Calculated properties

rhombohedral MoSeTe in R3m, free-standing 2D crystal, layer count 2 by LDA => calculated smallest direct gap 0.889 eV
Al4Zr2C5 in R-3m, Cd substituting for Al (site 2 of 2), 25% Cd by SCAN => density of states within about 0.4 eV of the Fermi level 0.329 states/eV per atom
ordered inverse spinel zinc orthotitanate, neutral Ti vacancy, 28 atoms per supercell, pure elements as reference by r²SCAN => defect formation energy 14.53 eV
trigonal TaNbN in P3m1 by MACE-MPA-0 (machine-learned potential) => shear modulus (Hill average) 60.15 GPa, Young's modulus (Hill average) 167.9 GPa, elastic constant C11 401.5 GPa, elastic constant C12 171.5 GPa, elastic constant C13 207.0 GPa, elastic constant C33 453.6 GPa